Within PBEsol ΔSCF on r2SCAN+rVV10 geometries, a C atom (in CH3O; bonded to 3 H and O) of reacted Hf(OMe)4 (split into C3H9HfO3 (on O and Si) and CH3O (on Si)) on dehydrated amorphous SiO2 surface exposing strained silicon atoms and bearing 1.4 free OH groups per square nanometer (coverage 0.69 per nm²) (remark: not checked against measurements; one small patch, and a learned potential made the glass; the surface is metastable, as it has a lower form; other products may be lower) is found to have a core-level C 1s binding-energy shift (relative to C bonded to 3 H and O in gaseous Hf(OMe)4) of -0.12 eV.